Simulation summary

| Compound | System | Method | Remark | Zr 3d5/2 chemical shift referenced to the substrate's own Zr 3d5/2 line [eV] |
|---|---|---|---|---|
| bare monoclinic-phase ZrO2 (-111) substrate | surface Zr atom (bonded to H and 6 O; 0.9 Å below the adsorbate-free surface's top heavy atom; one of 2 alike) beside intact adsorbed SiH4, adsorbed at an areal density of 0.75/nm² | PBEsol ΔSCF on r2SCAN+rVV10 geometries | its lab check passed, but had no case like this; at best metastable, as a reacted form is lower; less sure for a transition metal in a compound | -0.18 |